DFT results

bilayer of α-In2Se3-type In2Te3 (fourfold side down) on α-In2Se3-type In2Te3 (fourfold side up) in AcBbA AcCbA stacking, stacking sequence read from the bottom up, capital letters denote anions by r2SCAN+rVV10 (remark: not checked against measurements) → energy relative to AcBbA BaAcB stacking 101.13 meV per unit cell, interlayer spacing between the facing atomic planes 4.259 Å